Calculated properties

SiC (carborundum) [F-43m], substitutional O on the C site at the Si-core 30° Shockley partial, Burgers vector 1/6⟨112⟩, line along ⟨110⟩, glide plane (111), core structure: glide set, with its core atoms paired along the line, one defect per 12.3 Å of line by HSE06 on r²SCAN geometries (remark: the same calculation in r2SCAN missed its lab check in Si) → defect–dislocation binding energy for q = +2, positive for attraction 0.42 eV, defect–dislocation binding energy for q = +1, positive for attraction 0.69 eV, defect–dislocation binding energy for q = 0, positive for attraction 1.27 eV
F-terminated Si(111) with one F per top-layer Si atom, etch step (*Si)3SiF + CF2(g) → (*Si)2SiF-CF2-*Si (CF2 inserting into the Si-Si back bond), cell area 1.15 nm² by ωB97M-V//r²SCAN+rVV10 (remark: r2SCAN+rVV10 missed its lab check on barriers) → reaction barrier with respect to the adsorbed reactant 0.45 eV, E_TS − E_separated reactants 0.25 eV, barrier height for the reverse reaction 1.29 eV, E_a,overall (largest rise from any state to a later one) 0.45 eV